First-principles data

| compound | symmetry | system | functional | remark | result | expt. |
|---|---|---|---|---|---|---|
| InN | P4₂/mnm, no. 136 | -1% biaxial strain in the (001) plane | DFT-HSE06 | - | theoretical minimum vertical band gap 0.876 eV; energy difference ΔE with respect to the unstrained lattice 2.029 meV atom⁻¹; ⟨σ∥⟩ (tension positive) -1.852 GPa | unstrained InN (P63mc): band gap 0.7 eV (approximate) |
| ordered LaCuAl₀.₅In₀.₅Ga₂ | Pmm2, no. 25 | - | vdW-DF-C09 | - | density of states N(E) averaged over approximately EF ± 0.2 eV 0.285 states/eV per atom | - |
| BaLaNO | R3m | - | MACE-MPA-0 (machine-learned potential) | - | bulk modulus B0 85 GPa | - |
| SiO₂ | P2₁/c, no. 14 | - | TASK | - | electron effective mass 0.59 m_e | SiO2 (amorphous): electron mass 0.5 m_e (film, tunnelling effective mass, thermally grown thin oxide, Fowler-Nordheim tunnelling) |
| BaMgO₂ | P4/nmm, no. 129 | - | DFT (LDA) | - | theoretical minimum vertical band gap 2.816 eV | - |
| ordered YP₀.₂As₀.₈ | Immm, no. 71 | - | DFT-r2SCAN | - | maximum distance from P to its first-shell neighbors 2.899 Å | - |
| C7H3ClN2O2 | P-1 | at 3 GPa | G0W0+BSE | - | lowest direct exciton binding energy 2.616 eV; E_opt (first bright exciton) 4.266 eV; RI at 589 nm (incl. excitons) 1.853 | - |
| RhCoNi2Pt2 | Cm | - | MACE-MPA-0 (machine-learned potential) | without LO-TO splitting | highest phonon wavenumber at q = 0 (without LO–TO splitting) 248 cm^-1 | - |
| HfZrRu2N4 | P3m1 | - | HSE06+D3(BJ) | doubtful: it includes the strain energy of another functional's geometry | ΔHf -0.60 eV/atom | - |
| Rh₃Pd₂ | R3̄m, no. 166 | - | SevenNet-l3i5 (machine-learned potential) | - | lowest zone-center optical phonon frequency (negative if imaginary) 60.22 cm^-1 | - |
| Ca4SbAsBr2 | I-4m2 | - | PET-OMat-S (machine-learned potential) | without LO-TO splitting | highest phonon wavenumber at q = 0 (without LO–TO splitting) 210 cm^-1 | - |
| C12H10Br2CdN2O4 | P-1 | - | HSE06+D3 | - | mean atomic volume 11.8 A^3/atom | - |